Computed values

When BiSb3Se2Te4 (Pm, monoclinic) is calculated with HSE06+D3, the theoretical Eg is 0.39 eV.

We ran HSE06 hybrid DFT on Cs2SnCl2I2 (I4/mmm, tetragonal) and found that its theoretical Eg is 2.20 eV. In experiments on it, the band gap is 2.62 eV.

We ran HSE12 on the Ta2NiGe (001) surface (P21/m, monoclinic) (13.1 Å slab) and found that its theoretical Eg is 0.00 eV.

When a (110)-oriented film of Zr3NbPd2 (t_film ≈ 10 Å, surface ∥ parent {110}_cubic, outermost Pd → Ni) is calculated with HISS, the theoretical Eg is 0.00 eV.

We ran HSE06 hybrid DFT on the Fe2Ge (101) surface (I4/mmm, tetragonal) (11.3 Å slab) and found that its theoretical Eg is 0.00 eV.

We ran r2SCAN meta-GGA on the Ta4SiSe8 (001) surface (F-43m, cubic) (5.2 Å slab) and found that its theoretical Eg is 0.00 eV.

When the TaRhNiZn (100) surface (I-4m2, tetragonal) (3.9 Å slab) is calculated with DFT (PBEsol), the theoretical Eg is 0.00 eV.

We ran HSE06 hybrid DFT on the InAlTe3 (100) surface (P21/c, monoclinic) (12.4 Å slab) and found that its theoretical Eg is 1.69 eV.

We ran HSE06 hybrid DFT on the germanium ditelluride (110) surface (I-42d, tetragonal) (8.2 Å slab) and found that its theoretical Eg is 0.51 eV. When GeTe2 (amorphous) is measured, the optical gap is 0.85 eV (film, as-deposited, 100 nm thick, Tauc plot).

When MgHfSb (P4/nmm, tetragonal) is calculated with HSE06 hybrid DFT, the theoretical Eg is 0.00 eV.

We ran HSE06 hybrid DFT on Nb3VN4 (P3m1, trigonal) and found that its theoretical Eg is 0.00 eV.

We ran HSE06 hybrid DFT on a (110) film of Fr3Bi (about 10 Å thick) and found that its theoretical Eg is 0.00 eV.

When the Mg5Pt3 (101) surface (I4/mcm, tetragonal) (9.4 Å slab) is calculated with HISS, the theoretical Eg is 0.00 eV.

When the AuAsO4 (100) surface (I-4, tetragonal) (15.1 Å slab) is calculated with DFT (PBEsol), the theoretical Eg is 1.70 eV.

We ran HSE06 hybrid DFT on the Ti6Al2O (0001) surface (P-3m1, trigonal) (18.5 Å slab) and found that its theoretical Eg is 0.00 eV.

When the Y2NiAl4Si2 (001) surface (I4/mmm, tetragonal) (9.5 Å slab) is calculated with HSE06 hybrid DFT, the theoretical Eg is 0.00 eV.

We ran r2SCAN meta-GGA on a (010)-oriented film of barium magnesium fluoride (about 7 Å thick, with chlorine in place of the outermost fluorine) and found that its theoretical Eg is 3.51 eV.

We ran HSE06 hybrid DFT on the InAl8 (001) surface (I4/mmm, tetragonal) (6.0 Å slab) and found that its theoretical Eg is 0.00 eV.

When Sc5Ir4Ga (P4/mmm, tetragonal) is calculated with HSE06 hybrid DFT, the theoretical Eg is 0.00 eV.

We ran vdW-DF-C09 on a (001) film of Sr3AgIn (about 11 Å thick ({110} on the underlying tetragonal axes)) and found that its theoretical Eg is 0.00 eV.

We ran PBEsol+D3(BJ) on Mg4ZnCdO6 (Pm, monoclinic) and found that its theoretical Eg is 2.01 eV.

When Ru3Co2Ni2 (Cm) is calculated with HISS, the theoretical Eg is 0.00 eV.

When the (100) surface of Mg6RhAg (I4/mmm) (4.6 Å film) is calculated with DFT (PBEsol), the theoretical Eg is 0.00 eV.

When ordered WS1.5Te0.5 (R3m, rhombohedral) is calculated with HSE06+D3(BJ), the theoretical Eg is 0.81 eV.

When ZnAlSbTe (Cm, monoclinic) is calculated with HSE06 hybrid DFT, the theoretical Eg is 1.99 eV.

We ran DSH on strontium oxide (P42/mnm, tetragonal) and found that its theoretical Eg is 5.34 eV. In the lab, SrO (Fm-3m) shows a band gap of 5.8 eV.

We ran HSE06 hybrid DFT on an ultrathin sheet of PbAt2 (R-3m, rhombohedral) (1-layer-thick film) and found that its theoretical Eg is 2.66 eV.

We ran HSE06 hybrid DFT on the V2CoPd (110) surface (P4/mmm, tetragonal) (5.5 Å slab) and found that its theoretical Eg is 0.00 eV.

We ran HISS on the BaMg2FeH8 (10-10) surface (P-3m1, trigonal) (3.9 Å slab) and found that its theoretical Eg is 4.28 eV.

When the Ca2Ag6Zn (10-10) surface (P-3m1, trigonal) (10.1 Å slab) is calculated with HSE12s, the theoretical Eg is 0.00 eV.

When ZnCdGePbAs4 (C2, monoclinic) is calculated with DFT (PBEsol), the theoretical Eg is 0.00 eV.

We ran evGW0@r2SCAN on Pt4Ag2SeS5 (Cm) and found that its theoretical Eg is 0.26 eV.